1. Heusler Ru2TiSn [Fm-3m]: DFT (r2SCAN) density 10.02 g/cm^3, energy relative to the most stable decomposition products -137 meV atom⁻¹, atomisation energy per atom 5.78 eV atom⁻¹
2. LaAl3O6 [C2/c], Nb on Al's site: the study of a defect in HSE06 (with r2SCAN's lattice and size correction) HSE06 donor ionization energy 1.28 eV, acceptor transition level of the defect above the valence band maximum (HSE06) 4.84 eV, deepest defect transition level measured from the nearer of the VBM and CBM (HSE06) 2.61 eV
3. (0001) rhombohedral Fe$_{7}$Pt$_{6}$ surface [R-3m]: DFT (r2SCAN) r2SCAN molecular adsorption energy of H$_{2}$S -0.59 eV
4. TbCu4Au [F-43m, #216]: DFT (r2SCAN) formation energy -0.36 eV atom⁻¹
5. monoclinic Fe$_{2}$Co$_{2}$Al$_{7}$ [C2/m]: DFT (r2SCAN) elongation of the equilibrium crystal habit 1.16, flatness of the Wulff polyhedron 1.051, area fraction of the dominant facet family in the Wulff shape 24 %, average surface energy of the equilibrium crystal shape 1.76 J m-2, ΔE$_{f}$ (5 nm particle) -0.116 eV atom⁻¹, sphericity (Wulff construction) 0.95
6. rhombohedral MgHf(BO$_{3}$)$_{2}$ [R-3]: hybrid DFT (HSE06) calculated direct gap E$_{g}$^dir 6.97 eV, calculated SOC-corrected band gap 6.79 eV
7. CaAlSiO4F [C2/c]: r2SCAN+U, scaled to measurement photoluminescence (PL) emission energy of divalent manganese from r2SCAN with a Hubbard U correction 1.97 eV
8. cubic ordered Mg$_{0.25}$Cd$_{0.75}$O [Pm-3m]: hybrid DFT (HSE06) volume per atom 12.3 Å³ per atom